Calculated properties

Task: estimate the r2SCAN meta-GGA result for NaLaSiO4 [Pnma, no. 62].
Answer: crystal density 4.53 g/cc, decomposition energy (negative if stable) 2 meV atom⁻¹ and crystal binding energy relative to isolated atoms 6.16 eV atom⁻¹

Task: estimate the GGA-PBEsol result for SrIr2BeB [P4/mmm, no. 123].
Answer: magnetic moment 0.00 Bohr magnetons per atom

Q: What does r2SCAN meta-GGA give for the neutral O vacancy (VO) in Sr2RuTaO6 [P21/c, no. 14]?
A: The change in net magnetic moment per vacancy is 0.00 μ_B.

Task: estimate the r2SCAN meta-GGA result for the (311) surface of TaNb2Re3 [Cmmm].
Answer: surface energy per unit area 3.25 J/m^2

Q: What does r2SCAN meta-GGA give for Sc2Hf3ZrC4N2 [Pmma, no. 51]?
A: The crystal density is 8.94 g/cc, the decomposition energy (negative if stable) is 28 meV atom⁻¹, the crystal binding energy relative to isolated atoms is 7.48 eV atom⁻¹ and the total density of states (TDOS) at E_F is 0.09 per eV per atom.

Task: estimate the r2SCAN+U result for a neutral O vacancy in Mn8Sb16O33 [P1] (O-rich).
Answer: ΔE_f 0.88 eV

Task: estimate the r2SCAN+rVV10 result for Hg4GeTe5 [P21, no. 4].
Answer: cell volume per atom 35.1 Å^3/atom

Task: estimate the r2SCAN+rVV10 result for HgZn3Ga4As4Te4 [Pm].
Answer: magnetic moment 0.00 Bohr magnetons per atom

Task: estimate the r2SCAN meta-GGA result for MnAl31O47F [P1, no. 1].
Answer: crystal density 4.10 g/cc, decomposition energy (negative if stable) 121 meV atom⁻¹ and crystal binding energy relative to isolated atoms 6.28 eV atom⁻¹

Q: What does r2SCAN meta-GGA give for Ni5AlGe [P4/mmm]?
A: The crystal density is 7.85 g/cc, the decomposition energy (negative if stable) is 65 meV atom⁻¹, the crystal binding energy relative to isolated atoms is 4.69 eV atom⁻¹ and the total density of states (TDOS) at E_F is 0.62 per eV per atom.

Q: What does r2SCAN meta-GGA give for the (201) TiFeSb surface [Pnma, no. 62]?
A: The surface energy per unit area is 1.13 J/m^2.

Q: What does HSEsol give for Zn29GeTe24S6 [C2, no. 5]?
A: The magnetic moment is 0.00 Bohr magnetons per atom.

Task: estimate the r2SCAN+rVV10 result for AlZr3Si2Te3 [Pmmn, no. 59].
Answer: bulk modulus K 74 GPa

Task: estimate the r2SCAN+rVV10 result for GdSI [Pmmn, no. 59].
Answer: cell volume per atom 34.9 Å^3/atom

Q: What does HSE06 hybrid DFT give for wurtzite-derived Zn3MoN4?
A: The magnetic moment is 0.00 Bohr magnetons per atom.

Task: estimate the r2SCAN with the RPA's correction result for TaAu2 [I4/mmm, no. 139].
Answer: average vacancy-set energy with RPA correction 1.96 eV

Q: What does r2SCAN+rVV10 give for Mg5Bi2Te2 [I-42d] (temperature: 1000, phases: crystal)?
A: The DFT-MD volume of the crystalline solid at 1000 K is 32.95 Å^3/atom.

Q: What does r2SCAN meta-GGA give for LiTlBa2Mg4W2O8(PO4)4 [R3, no. 146]?
A: The formation energy per atom is -2.62 eV atom⁻¹.

Task: estimate the HSE06 hybrid DFT result for ZnIn4As4Te [Cc, no. 9].
Answer: computed E_g 0.71 eV

Q: What does r2SCAN+rVV10 give for the (101) ordered Hf0.25Ti0.75O2 surface [C222, no. 21]?
A: The ionisation energy is 7.19 eV.

Q: What does r2SCAN meta-GGA give for BaBeO2 [R-3c, no. 167]?
A: The magnetic moment is 0.00 Bohr magnetons per atom.

Task: estimate the r2SCAN meta-GGA result for Hf7TaC8 [Fm-3m].
Answer: bulk modulus K 258 GPa

Task: estimate the r2SCAN meta-GGA result for Na7CuMo4O16 [P2/m, no. 10].
Answer: cell volume per atom 13.0 Å^3/atom

Task: estimate the r2SCANh result for Sr23AgW7ReO48 [P-1].
Answer: crystal density 6.20 g/cc